Calculated properties

crystal & space group & case & method & remark & result \\
\hline
Cd$_3$Mg$_2$S$_2$Se$_3$ & Cm, #8 & - & r²SCAN & - & cell volume per atom 26 Å³/atom \\
Ir$_3$Mg$_2$Ta$_2$ & R$\bar{3}$m, #166 & neutral antisite Ta on the Mg sublattice (Ta$_{\mathrm{Mg}}$), 28-atom supercell & PBEsol & - & DOS within ~0.4 eV of E$_F$ 0.440 states/eV per atom \\
Au$_2$InZn$_2$ & P4/mbm, #127 & neutral antisite Au on the In sublattice (Au$_{\mathrm{In}}$), 30-atom supercell & r²SCAN & - & DOS within ~0.4 eV of E$_F$ 0.278 states/eV per atom \\
CuAlSeTe & Cc & (010) surface, 4.1 Å film & HSE06 & - & electron affinity (EA) 3.0 eV \\
AuMg$_4$Sc$_5$ & P4/mmm, #123 & neutral vacancy on the Mg sublattice (V$_{\mathrm{Mg}}$) (8-fold site), 40-atom cell, chemical potentials of the pure elements & r2SCAN+SOC & - & E$_f$ 2.0 eV \\
AlPd$_2$ & - & (001)-oriented film, approx. thickness 15 Å, Ag instead of the outermost Pd & LDA (VWN) & doubtful & DOS within ~0.2 eV of E$_F$ 0.366 states/eV per atom \\
CaGa$_2$La$_2$Ni$_4$ & C2/m, #12 & - & PBEsol & - & θ$_D$ from the mean sound velocity 248.3 K \\
Ag$_2$Mg$_6$Pt & P$\bar{3}$m1, #164 & - & PBEsol & - & wavenumber of the lowest-lying optical phonon at the Brillouin zone centre (negative if imaginary) 39.78 cm⁻¹ \\
AlBInP$_3$(11$\bar{2}$0) surface & P3m1, #156 & film thickness 3.7 Å & PBEsol & - & surface energy per unit area 0.4 J/m^2 \\
Hf$_2$Ni(100) surface & I4/mcm, #140 & film thickness 9.5 Å & LDA & - & DOS within ~0.2 eV of E$_F$ 1.446 states/eV per atom \\
CaScMg4Cu4 & P-1 & - & HSE12s & - & cell volume per atom 21 Å³/atom \\
GaIn$_5$P$_2$Sb$_4$ & Pmm2, #25 & neutral vacancy on the In sublattice (V$_{\mathrm{In}}$) (site 5 of 5), 24-atom cell, chemical potentials of the pure elements & r²SCAN & - & E$_f$ 3.1 eV \\